Calculated properties

Y₂Cu₂In in P4/mbm, tetragonal, (110) slab, top layer Y, then 2 In
functional: DFT-r2SCAN
E_vac − EF: 3.54 eV

L12 Ni₃Sn, (111) slab, top layer Ni₃Sn, then Ni₃Sn
functional: DFT-r2SCAN
E_vac − EF: 4.74 eV